1. MoP (molybdenum phosphide) [P-6m2, hexagonal], platinum diffusion via vacancies, replacing phosphorus, with a phosphorus-site vacancy as its partner: r2SCAN q_Bader(Pt) at the transition state -0.94 e, magnetic moment of Pt at the transition state 0 μB, relaxation volume at the saddle point 4.0 Å³, shortest Pt-Mo interatomic distance at the saddle point 2.54 angstrom, shortest Pt-P interatomic distance at the saddle point 3.14 angstrom
2. Ta2N (ditantalum nitride) [P-31m, trigonal], interstitial platinum atom (Pt_i): r2SCAN net Bader charge of platinum -1.86 e, magnetic moment on the Pt atom 0 μB, defect relaxation volume 22.4 Å³, minimum Pt-Ta distance 2.38 angstrom
3. clean (111) surface of platinum, surface Pt atom (bonded to 9 Pt, and to C of the adsorbate; 0.2 Å above the adsorbate-free surface's top heavy atom; one of 2 alike) beside reacted GaMe3 (split into CH3Ga (on Pt) and 2 × CH3 (on Pt)), coverage = 0.94/nm2: r2SCAN on r2SCAN+rVV10 geometries (remark: other products may be lower) atoms-in-molecules (AIM) charge on Pt in the ground state 0.07 e, Bader charge of Pt with the core hole (hole charge included) 0.09 e
4. HfB2 [P6/mmm], Pt on Hf's site: r2SCAN net Bader charge of platinum -0.46 e, magnetic moment on the Pt atom 0 μB, defect relaxation volume 2.3 Å³, minimum Pt-B distance 2.25 angstrom